crystal  space group  method  result
aluminum tantalate  C2/m  DFT (r2SCAN)  b-axis electron effective mass 0.64 mₑ; electron m* at 29° relative to the a–b plane normal 1.9 mₑ; effective mass m_n* for electrons 29° away from the a axis 26 mₑ
Ba3SrBiO6  R-3  DFT (r2SCAN)  in-plane (ab) electron effective mass 1.3 mₑ; effective mass of electrons along the crystallographic c axis 1.1 mₑ
C15H26Br2N2Zn  P1  r2SCAN+rVV10  electron mass 7° off the [111] direction 0.75 mₑ; effective mass m_n* for electrons 11° away from the a axis 1.4 mₑ; electron mass 15° off the [01−1] direction 14 mₑ
Cs3BaCa2Cl9  P-3m1  r2SCAN+rVV10  in-plane (ab) electron effective mass 0.46 mₑ; effective mass of electrons along the crystallographic c axis 0.43 mₑ
Ga4SnSb2Te  I-42m  r2SCAN+rVV10  in-plane (ab) electron effective mass 0.036 mₑ; effective mass of electrons along the crystallographic c axis 0.036 mₑ
C11H16N2O6Zn  P1  r2SCAN+rVV10  effective mass m_n* for electrons 7° away from the a axis 3.3 mₑ; electron mass 23° off the [110] direction 19 mₑ
CuMn5Cl12  C2/m  r2SCAN+U+rVV10  b-axis electron effective mass 4.1 mₑ
alpha-Na2CuP2O7  -  DFT (r2SCAN)  electron effective mass along [100] 3.1 mₑ
Fe2TcCl8  C2/m  r2SCAN+U+rVV10  electron effective mass along a direction 2° from [001] 14 mₑ; b-axis electron effective mass 18 mₑ
Ga2Al2As2O9  Pbam  DFT (r2SCAN)  electron effective mass along [100] 0.57 mₑ; effective mass of electrons along the crystallographic c axis 0.75 mₑ; b-axis electron effective mass 1.5 mₑ
CsNaPbF6  P312  DFT (r2SCAN)  in-plane (ab) electron effective mass 1.4 mₑ; effective mass of electrons along the crystallographic c axis 1.6 mₑ
Tl3VF6  R-3m  r2SCAN+U  in-plane (ab) electron effective mass 22 mₑ; effective mass of electrons along the crystallographic c axis 18 mₑ
C10H12N2O6SZn  C2/c  r2SCAN+rVV10  effective mass of electrons along the crystallographic c axis 14 mₑ
K5NbO4Cl2  Amm2  DFT (r2SCAN)  electron effective mass along [100] 0.59 mₑ; effective mass of electrons along the crystallographic c axis 0.60 mₑ; b-axis electron effective mass 0.61 mₑ
Ag7NbS6  P1  DFT (r2SCAN)  electron mass 10° off the [101] direction 0.23 mₑ; electron effective mass m* along a direction tilted 23° from the reciprocal axis b* 0.27 mₑ; electron mass 21° off the [10−1] direction 0.35 mₑ
RbLi2PSe4  I-42m  r2SCAN+rVV10  in-plane (ab) electron effective mass 0.63 mₑ; effective mass of electrons along the crystallographic c axis 0.49 mₑ
Cu15Nb2V3S20  P-42m  DFT (r2SCAN)  in-plane (ab) electron effective mass 2.1 mₑ
Gd3O4Br  Cmcm  DFT (r2SCAN)  electron effective mass along [100] 0.56 mₑ; effective mass of electrons along the crystallographic c axis 0.85 mₑ; b-axis electron effective mass 1.0 mₑ
EuYSi2O7  C2  DFT (r2SCAN)  electron mass 26° off the [101] direction 7.1 mₑ; b-axis electron effective mass 9.6 mₑ
KBBr4  Pmn21  r2SCAN+rVV10  b-axis electron effective mass 0.62 mₑ; electron effective mass along [100] 2.1 mₑ; effective mass of electrons along the crystallographic c axis 7.7 mₑ
Na3GeSe3  P2_1/c  r2SCAN+rVV10  b-axis electron effective mass 0.69 mₑ; effective electron mass at 11° to the a* axis 0.83 mₑ; electron effective mass along a direction 11° from [001] 1.9 mₑ
Li4NiWO6  C2  r2SCAN+U  effective electron mass at 2° to the a* axis 2.1 mₑ; b-axis electron effective mass 2.7 mₑ; electron effective mass along a direction 2° from [001] 3.4 mₑ
AgGa2Te3I  Cm  r2SCAN+rVV10  b-axis electron effective mass 0.18 mₑ; electron effective mass along a direction 10° from [001] 0.50 mₑ; effective electron mass at 10° to the a* axis 2.0 mₑ
C8H14CaCl2N6O4  P-1  r2SCAN+rVV10  effective electron mass along a direction 6° from [010] 13 mₑ; electron effective mass along a direction 2° from [001] 30 mₑ